Ba2Pd6BSb (C2/m), neutral Pd vacancy, 30-atom cell
functional: DFT-HSE06
remark: doubtful: the average over energy may be far from the value at the Fermi level itself, and can even change the other way
electronic DOS in a window of about ±0.4 eV centered on the Fermi energy: 0.376 states/eV per atom